First-principles data

Formula, Space group, Theory, Result
PdAcI, #166, r2SCAN+rVV10, effective hole mass parallel to the ab plane 0.53 mₑ; c-axis hole effective mass 2.5 mₑ
NiPr2BaO5, #71, r2SCAN+U, magnitude of the Ni quadrupole coupling constant 46.1 MHz; highest NQR transition frequency for Ni 23.1 MHz
Ba4Hf3TiO12, Amm2, DFT-r2SCAN, shear modulus μ 103 GPa; elastic modulus 253 GPa; Poisson coefficient 0.23; ρ 7.72 g/cm3; bulk modulus −V(∂P/∂V) 157 GPa; universal anisotropy index (5G_V/GR + KV/KR − 6) 0.01
SnMnO4, #109, r2SCAN+U, mean local plus induced spin moment per Mn atom 3 μ_B
HgSrSiS4, #40, r2SCAN+rVV10, ΔEf -1.2 eV per atom
AlGa2Y, #123, DFT-r2SCAN, ε2^inter(0.5 eV) 32; ε2^inter(0.75 eV) 12; ε2^inter(1 eV) 13; ε2^inter(1.25 eV) 21; ε2^inter(1.5 eV) 40; ε2^inter(2 eV) 40
Pt2VGa, P4/mmm, DFT-r2SCAN, Ga 4p electron count per atom (filled states) 2.3; occupied Ga 4p band centre relative to EF -5.55 eV
Ce3Br7Cl, P3m1, r2SCAN+rVV10, m(Ce) 1.28 μ_B
FeMnO4, #13, r2SCAN+U, bare plasma frequency ωpl 1.31 eV; root-mean-square Fermi velocity 1.70 ×10⁵ m/s; ρ0 × λ 53.2 ×10⁻¹⁶ Ω m²; smallest principal plasma frequency 0.92 eV; maximum plasma frequency 1.73 eV; ρλ product along the best axis 33.0 ×10⁻¹⁶ Ω m²
TiPtZn, P-3m1, DFT-r2SCAN, real part of the dielectric constant at a wavelength of 633 nm -0.12; imaginary dielectric function ε2(633 nm) 24
CuNi4Y2Sb3, #115, DFT-r2SCAN, D(EF) with spin-orbit interaction 0.52 per eV per atom
Ba2CaBi2, Ibam, r2SCAN+rVV10, electron effective mass m* 0.37 mₑ
Bi3Sr2BaNa3, #38, r2SCAN+rVV10, ΔEf -0.9 eV per atom
Th6Mn23-type Lu6Fe23, Fm-3m, DFT-r2SCAN, calculated band-gap energy 0.0 eV
SnCo4Sc, #216, DFT-r2SCAN, bare Drude plasma energy 2.57 eV; lowest plasmon frequency 15.48 eV; localised surface plasmon Q factor (−ε1/ε2) for 633 nm light 0.20; solar-weighted absorptance of an optically thick sample 40 %; light transmittance τv of a 10 nm layer 15 %; mean imaginary part of the interband dielectric function from 800 to 2500 nm 32
AlInPt2Nb2, #6, DFT-r2SCAN, mean net atomic charge of Nb from Bader analysis 1.43 e; mean net atomic charge of Pt from Bader analysis -2.50 e; mean net atomic charge of In from Bader analysis 0.33 e; mean net atomic charge of Al from Bader analysis 1.80 e